## Ag31(TeI)(SO4)8Te7 (space group P1)
r2SCANh results
theoretical fundamental gap including spin–orbit effects: 1.77 eV
ρ_calc: 6.40 g cm⁻³
energy relative to competing phases: 18 meV per atom

## LiCu4Mg9BeAl5Te20 (space group I-4)
HSE06 hybrid DFT results
theoretical fundamental gap including spin–orbit effects: 2.35 eV